Calculated properties

We ran DD-RSH-CAM on cubic SrF2 in Fm-3m and found that its calculated smallest valence-to-conduction band gap at the same k-point is 12.98 eV. We ran PET-OMat-S (machine-learned potential) on SrCoF6 in R-3m (+0.75% uniaxial strain along [1-100]) and found that its lowest optical-branch frequency at the BZ center (negative for an imaginary mode) is -57.07 1/cm.